Computed values

Formula; Space group; System; Theory; Result
InAlTe2; I4/mcm; (110) surface; r²SCAN; surface energy 0.13 J/m²
ZrGe2O6; P-31m; element: O, hole: whole; r²SCAN, with a whole hole; "first inflection of the O K edge with a whole hole 532.2 eV; first peak of the O K edge with a whole hole 534.3 eV; cross-section at the first peak of the O K edge with a whole hole 1.115 Mb; tallest peak of the O K edge with a whole hole 538.9 eV"
CrNi9Al2; P4/mmm; -; r²SCAN; magnetic moment 0.02 μB per atom
BaCdO2; Pnma; -; r²SCAN; "lattice thermal conductivity in its best direction at 300 K by the Boltzmann equation in r2SCAN 4.01 W/(m K); rise in the lattice thermal conductivity in r2SCAN at 300 K with one isotope of each element 0.6 %"